Simulation summary

Compound, Space group, Case, Theory, Mean density of states in a window of roughly ±0.2 eV centred on E_F [states/eV per atom]
ScHfAg, Pnma, "(001) surface, 6.0 Å film", DFT-PBEsol, 2.075
Y2C, -, "(10-11) film, about 9 Å thick", DFT-PBEsol, 1.039